Simulation summary

formula & symmetry & case & experiment & method & result \\
\hline
ramsdellite-type O$_2$Ti & - & +1% (100) biaxial strain & unstrained O2Ti (phase not stated): refractive index = 2.71; unstrained O2Ti (rutile, P42/mnm): exciton binding energy = 6 meV & G0W0+BSE & exciton binding energy (lowest direct state) 0.547 eV; energy of the first bright exciton 3.628 eV; refractive index n at 589 nm with electron-hole interaction 2.495 \\
ScOF & Pmmn & - & - & G0W0+BSE & exciton binding energy (lowest direct state) 1.281 eV; energy of the first bright exciton 6.655 eV; refractive index n at 589 nm with electron-hole interaction 1.858 \\
C2HgN2O2 & Cmce & - & - & G0W0+BSE & exciton binding energy (lowest direct state) 1.806 eV; energy of the first bright exciton 5.723 eV; refractive index n at 589 nm with electron-hole interaction 1.790 \\
CsIF6 & R-3m & - & - & HSE06+BSE & exciton binding energy (lowest direct state) 2.560 eV; energy of the first bright exciton 2.784 eV; strong-absorption edge at α = 10 × 10⁴ cm⁻¹ 2.694 eV; 589 nm reflectivity 6.506 %; refractive index at a wavelength of 589 nm 1.685 \\